DFT results

Nb1 O5 Ta1 [C2/m, #12], -2.4% [010] uniaxial strain by DFT-PBEsol => average electron effective mass 0.90 mₑ
La1 O3 Y1 [P3m1, #156], (0001) biaxial strain, ε∥ = +2.4%, ε⊥ = 0 by TPSS => average electron effective mass 0.97 mₑ